Simulation summary

PBE predicts that a neutral vacant Si site (Vac_Si) in rhombohedral TaTiSi2 [R-3m] (28 atoms per supercell, pure elements as reference) (remark: doubtful: it includes the strain energy of another functional's geometry) has a formation energy of 1.27 eV.
PW91 predicts that a neutral Ge-on-Si antisite in Ge3Si3N8 [R3] (28-atom cell, from the pure elements) (remark: doubtful: it includes the strain energy of another functional's geometry) has a formation energy of 2.64 eV.
MACE-MPA-0 (machine-learned potential) gives a neutral O interstitial defect (O_i) in hexagonal copper germanide (Cu3Ge) [P-6m2] (Cu-rich environment, 36 atoms per supercell) a formation energy of -1.04 eV.
r2SCAN gives a neutral vacant Hf site (Vac_Hf) in FeB-type hafnium monosilicide (Hf-rich environment, 32 atoms per supercell) a formation energy of 3.67 eV.
SevenNet-l3i5+D3(BJ) (machine-learned potential) predicts that a neutral vacant S site (Vac_S) (site 2 of 2) in trigonal SnSSe [P3m1] (24 atoms per supercell, pure elements as reference) has a formation energy of 1.66 eV.
PET-OMat-S (machine-learned potential) gives a neutral Li interstitial defect (Li_i) in monoclinic ordered Ge0.125Si0.875 [C2/m] (Si-rich environment, 32 atoms per supercell) a formation energy of 0.20 eV.
LDA gives a neutral vacant Se site (Vac_Se) (next to 3 Mo) in hexagonal ordered W0.5Mo0.5Se2 [P-6m2] (24 atoms per supercell, pure elements as reference) (remark: doubtful: it includes the strain energy of another functional's geometry) a formation energy of 3.20 eV.
PBE predicts that a neutral vacant O site (Vac_O) (next to 2 Mg and 4 Ni) in monoclinic MgNiO2 [C2/m] (24 atoms per supercell, pure elements as reference) (remark: doubtful) has a formation energy of 3.46 eV.
PET-OMat-S (machine-learned potential) gives a neutral vacant As site (Vac_As) (next to 1 Al and 3 Ga) in trigonal GaAl2As3 [P3m1] (24 atoms per supercell, pure elements as reference) a formation energy of 3.06 eV.
MACE-MPA-0 (machine-learned potential) predicts that a neutral Li interstitial defect (Li_i) in orthorhombic Al3PAs2 [C222] (24 atoms per supercell, pure elements as reference) has a formation energy of -0.22 eV.
PET-OMat-S (machine-learned potential) gives a neutral vacant Mg site (Vac_Mg) in trigonal ordered Mg0.5Zn0.5O [P3m1] (in-plane strain: +2% biaxial, plane: (0001), cell size: 36 atoms, μi = μi(pure element)) a formation energy of 8.10 eV.
r2SCAN predicts that a neutral vacant Pb site (Vac_Pb) in rock salt lead(II) selenide [Fm-3m] (Se-rich environment, 32 atoms per supercell) (remark: doubtful: it includes the strain energy of another functional's geometry) has a formation energy of 1.27 eV.